Simulation summary

Mo-on-Mo(110) thermal ALD (MoO₂I₂ → AlH₃(N(CH₃)₃)), doses: 10 Pa for 2 s then 100 Pa for 10 s, with 5 s purges
functional: a mean-field microkinetic model on optB88-vdW//rev-vdW-DF2 (worse than guessing on published processes)
remark: this model missed its lab check; saturation is unsure, as dense layers rebuild the surface; the cycles deposit an excess of the co-reactant's metal, with solid Al2O3 favoured; the co-reactant alone keeps depositing its own metal
net Mo GPC at 100 °C: 0.00 atoms/nm²
net Mo GPC at 200 °C: 0.00 atoms/nm²
net Mo GPC at 300 °C: 0.00 atoms/nm²
net Mo GPC at 400 °C: 0.00 atoms/nm²